crystal & symmetry & theory & formation energy [eV/atom] & experiment \\
\hline
BiLiS$_2$ & Cmme & r2SCAN+rVV10 & -0.9 & - \\
KLaMg4Zn12N12 & P312 & r2SCANh & -0.3 & - \\
ZnHg$_3$Se$_4$ & I$\bar{4}$2m & HSEsol & -0.4 & - \\
LuYAl2O6 & Ibca & r²SCAN & -3.6 & - \\
AlLiAs & P$\bar{3}$m1 & r²SCAN & -0.6 & - \\
GaPd$_2$Si & P2$_1$/m & r²SCAN & -0.6 & - \\
InAcN$_2$ & Pna2$_1$ & HSE06 & -0.5 & - \\
RuSi & Pnma & PBEsol & -0.6 & RuSi (phase not stated): formation enthalpy -84.5 kJ/mol (298 K) \\
Nb$_4$Na$_2$O$_{11}$ & R$\bar{3}$c & r²SCAN & -2.8 & - \\
Al$_{14}$P$_8$Te$_9$ & P2$_1$ & r²SCAN & -0.6 & - \\
VCu$_3$O$_4$ & Pnnm & r2SCAN+U & -1.3 & - \\
TbKS$_2$ & R$\bar{3}$m & B3LYP & -2.2 & - \\